According to r2SCAN meta-GGA, the (332) surface of Bi4Ti3O12 (I-43d) has a surface energy of 0.87 J/m2.

At the r2SCAN meta-GGA level, rhombohedral V4TlS8(0001) (R3m, No. 160) shows a surface energy of 0.09 J/m2.